First-principles data

O on the N sublattice at the Σ5 symmetric tilt grain boundary with (310) boundary plane and [001] tilt axis in rock-salt TiN, N substitutional site, 3.3 Å off the boundary plane, 1 solute/0.57 nm² by r²SCAN (remark: not checked against measurements) → segregation energy from a substitutional site in bulk TiN (negative if bound) -0.42 eV